B₂Cu₂S₃Se [Pc] (-3% uniaxial strain parallel to [100]) was studied in r²SCAN, where its strong-absorption edge at α = 10 × 10⁴ cm⁻¹ equals 3.013 eV, its R(589 nm) equals 26.84 %, its refractive index at a wavelength of 589 nm equals 3.150, its imaginary refractive index (589 nm) equals 0.003, its refractive index at a wavelength of 193 nm equals 2.535 and its imaginary refractive index (193 nm) equals 1.237.